Calculated properties

Within AM05, ZrPd [P4/nmm] is found to have a density of states within about 0.2 eV of the Fermi level of 0.877 states/eV per atom.
FeGaSi [F-43m] (on the lattice of FeGaGe) was studied in PBEsol+SOC, where its density of states within about 0.2 eV of the Fermi level equals 0.852 states/eV per atom and its largest spin moment on one atom equals 0.001 μB.
Ti2NbC [C2/m] was studied in PBEsol, where its density of states within about 0.2 eV of the Fermi level equals 0.832 states/eV per atom, its mean Fermi velocity equals 3.147 10⁵ m/s, its shear modulus (Hill average) equals 63.93 GPa, its Young's modulus (Hill average) equals 169.2 GPa, its Drude plasma energy (mean over directions) equals 4.386 eV and its resistivity times mean free path, ρλ (mean over directions) equals 10.07 10⁻¹⁶ Ω m².
Within optB88-vdW, Lu3C2 [P-3m1] is found to have a density of states within about 0.2 eV of the Fermi level of 0.574 states/eV per atom.
Nb2Pd2LiAg [Amm2] (on the lattice of Zr2Pd2LiAg) was studied in BEEF-vdW, where its density of states within about 0.2 eV of the Fermi level equals 0.895 states/eV per atom.
Within PBEsol, A15 V3Ir [Pm-3n] (+3.6% biaxial strain in the (111) plane) is found to have a density of states within about 0.2 eV of the Fermi level of 0.723 states/eV per atom, an energy relative to the unstrained cell of 41.58 meV/atom and a mean in-plane stress, positive in tension of 13.29 GPa.
LaAgCuGa3 [P-6m2] was studied in r2SCAN, where its density of states within about 0.2 eV of the Fermi level equals 0.289 states/eV per atom, its Drude plasma energy (mean over directions) equals 5.236 eV, its Drude plasma energy (in the basal plane) equals 5.290 eV, its Drude plasma energy (along c) equals 5.127 eV, its resistivity times mean free path, ρλ (mean over directions) equals 14.84 10⁻¹⁶ Ω m² and its resistivity times mean free path, ρλ (in the basal plane) equals 14.43 10⁻¹⁶ Ω m².
Within r2SCAN, SrAuCuSi2 [I-4m2] (-0.8% uniaxial strain along [001]) is found to have a density of states within about 0.2 eV of the Fermi level of 0.299 states/eV per atom, an energy relative to the unstrained cell of 0.459 meV/atom and a uniaxial stress, positive in tension of -1.029 GPa.
Li5In4 [P-3m1] was studied in HSE06, where its density of states within about 0.2 eV of the Fermi level equals 0.146 states/eV per atom.
ZrRh2Ag [P4/mmm] was studied in r2SCAN, where its density of states within about 0.2 eV of the Fermi level equals 0.857 states/eV per atom and its mean Fermi velocity equals 3.105 10⁵ m/s.
La2Pd2PBiO2 [P4mm] was studied in HSE06, where its density of states within about 0.2 eV of the Fermi level equals 0.356 states/eV per atom.
Within PBEsol, Ti2RhPtGa2 [P-6m2] (+2.4% biaxial strain in the (0001) plane, other dimensions held) is found to have a density of states within about 0.2 eV of the Fermi level of 0.551 states/eV per atom, an energy relative to the unstrained cell of 22.70 meV/atom and a mean in-plane stress, positive in tension of 9.796 GPa.
HfSnS2Te2 [P3m1] was studied in optPBE-vdW, where its density of states within about 0.2 eV of the Fermi level equals 0.273 states/eV per atom.
Within r²SCAN+SOC, Ru2AgCu5 [P4/mmm] is found to have a density of states within about 0.2 eV of the Fermi level of 0.494 states/eV per atom.
Within r2SCAN, EuPdGe3 [I4mm] (remark: doubtful) is found to have a density of states within about 0.2 eV of the Fermi level of 0.499 states/eV per atom and a spin polarisation near the Fermi level of 28.86 %.
Within r2SCAN, Ge3Si2C [P3m1] (+2.4% biaxial strain in the (11-20) plane, other dimensions held) is found to have a density of states within about 0.2 eV of the Fermi level of 0.064 states/eV per atom, an energy relative to the unstrained cell of 15.05 meV/atom and a mean in-plane stress, positive in tension of 5.212 GPa.
Within LDA, Ca2Cu2SbAs [P-6m2] is found to have a density of states within about 0.2 eV of the Fermi level of 0.192 states/eV per atom.
Er2BiTe [R-3m] (on the lattice of Y2BiTe) was studied in PBEsol+SOC, where its density of states within about 0.2 eV of the Fermi level equals 3.767 states/eV per atom, its largest spin moment on one atom equals 2.297 μB and its largest orbital moment on one atom, in size equals 3.629 μB.
Within LDA, TaSiGe [P4/nmm] is found to have a density of states within about 0.2 eV of the Fermi level of 0.410 states/eV per atom.
Ba4PtPd [C2/m] was studied in HISS, where its density of states within about 0.2 eV of the Fermi level equals 0.438 states/eV per atom.
Ba2GaAl [R3m] (+4.5% biaxial strain in the (0001) plane, other dimensions held) was studied in PBEsol, where its density of states within about 0.2 eV of the Fermi level equals 0.797 states/eV per atom, its mean Fermi velocity equals 2.404 10⁵ m/s, its energy relative to the unstrained cell equals 30.61 meV/atom and its mean in-plane stress, positive in tension equals 2.528 GPa.
Within PBEsol, InSbS [P2_1/m] (on the lattice of InAsS) is found to have a density of states within about 0.2 eV of the Fermi level of 0.270 states/eV per atom.
Mn2CoGa [P4mm] (on the lattice of Mn2CoAl) was studied in mTASK, where its density of states within about 0.2 eV of the Fermi level equals 0.624 states/eV per atom, its mean Fermi velocity equals 3.455 10⁵ m/s, its spin polarisation near the Fermi level equals -52.10 % and its largest spin moment on one atom equals 3.874 μB.
Within HSEsol, Mg2IrPtCu4 [I4/mmm] is found to have a density of states within about 0.2 eV of the Fermi level of 0.207 states/eV per atom.